Compound  Symmetry  Theory  Theoretical band gap [eV]
rhombohedral BiBO$_3$  R$\bar{3}$c, no. 167  r²SCAN+rVV10  3.0